Simulation summary

Within HSE06 hybrid DFT, intermetallic ZnSnBi2 [#122] (remark: doubtful: it includes the strain energy of another functional's geometry) is found to have an energy of formation of 0.03 eV per atom.
L12-ordered Fe3Pt was studied in PET-OMat-S (machine-learned potential), where its energy of formation equals -0.08 eV per atom.
MoWCl6Br2 [#44] was studied in r2SCAN meta-GGA (remark: doubtful: it includes the strain energy of another functional's geometry), where its energy of formation equals -0.98 eV per atom.
orthorhombic CuGeO3 was studied in MACE-MPA-0 (machine-learned potential) (remark: doubtful: it includes the strain energy of another functional's geometry), where its energy of formation equals -1.31 eV per atom.
Co5Ni3Ag2 [P3m1] was studied in DFT (PBEsol), where its energy of formation equals 0.21 eV per atom.
intermetallic CuIn [#87] was studied in r2SCAN meta-GGA, where its energy of formation equals 0.05 eV per atom.
Within r2SCAN meta-GGA, scandium zinc cadmium silicide (Sc6Zn2Cd3Si) [#38] is found to have an energy of formation of -0.41 eV per atom.
aluminum sulfide (Al5S6) [#12] was studied in DFT (PBEsol), where its energy of formation equals -0.85 eV per atom.